diamond-structure Si (Fd-3m) in which Se replaces 1.56% of the atoms (N_Se = 7.7×10²⁰ cm⁻³), periodic charge-neutral doping, pristine r2SCAN lattice constants, SOC not included | LAK on r2SCAN geometries (remark: not checked against measurements; a negative gap means that bands overlap; its carriers are neither clearly free nor bound) | calculated E_LUMO − E_HOMO of the doped cell over the sampled k-points: -0.091 eV
2H-WSe2 (P63/mmc) with Ti on 12.5% of the W sites (2.0×10²¹ cm⁻³), bulk layered crystal, periodic array of neutral dopants, at the undoped r2SCAN+rVV10 lattice, no spin-orbit coupling | LAK on r2SCAN+rVV10 geometries (remark: not checked against measurements; its carriers are neither clearly free nor bound) | calculated E_LUMO − E_HOMO of the doped cell over the sampled k-points: 0.097 eV
bulk ZnSe (F-43m) in which Ga substitutes for 6.25% of the Zn (N_Ga = 1.4×10²¹ cm⁻³), periodic charge-neutral doping, pristine r2SCAN lattice constants, SOC not included | HSE06 on r2SCAN geometries (remark: not checked against measurements; a negative gap means that bands overlap; its carriers are neither clearly free nor bound) | calculated E_LUMO − E_HOMO of the doped cell over the sampled k-points: -0.221 eV
heavily Sn-doped InAlP2 (P-4m2) with 3.12% substitution on the Al sublattice (3.4×10²⁰ cm⁻³), ordered alloy phase, periodic dopants in the neutral charge state, undoped r2SCAN lattice vectors, spin-orbit effects omitted | TASK on r2SCAN geometries (remark: not checked against measurements; other states lie between the host-like edges) | calculated E_LUMO − E_HOMO of the doped cell over the sampled k-points: 0.134 eV